Computed values

We ran GGA-PBEsol on Ir substituting for Co (6-fold site) in Hf4Co7Ge6 in Im-3m (1 in 14) and found that its substitution energy is -0.62 eV. When a neutral C vacancy (next to 4 Nb and 2 Ti) in Ti5Nb3C2N6 in Pm (32-atom cell, from the pure elements) is calculated with HSE (remark: doubtful: it includes the strain energy of another functional's geometry), the formation energy is 0.62 eV.